Calculated properties

Task: estimate the DFT (PBEsol) result for MnHg4Te4Se (I-4).
Answer: Wulff-averaged surface energy 0.22 J m⁻², percentage area of the main crystallographic form in the equilibrium habit 50 %, flatness of the Wulff construction 1, elongation ratio of the Wulff shape 1.263, Wadell sphericity of the Wulff polyhedron 0.90 and 5 nm particle formation energy -0.047 eV/atom

Q: What does r2SCAN+rVV10 give for InPdSb (F-43m)?
A: The Wulff-averaged surface energy is 0.82 J m⁻², the percentage area of the main crystallographic form in the equilibrium habit is 37 %, the flatness of the Wulff construction is 1, the elongation ratio of the Wulff shape is 1, the Wadell sphericity of the Wulff polyhedron is 0.97 and the 5 nm particle formation energy is -0.257 eV/atom.